When VNi3Pd2 intermetallic (Cmmm) is calculated with r2SCAN meta-GGA, the resistivity times mean free path along worst axis is 16.0 ×10⁻¹⁶ Ω m² and the spin polarisation of current is 2 %. We ran r2SCAN meta-GGA on Pt5In3 (Cmmm) and found that its resistivity times mean free path along worst axis is 30.3 ×10⁻¹⁶ Ω m².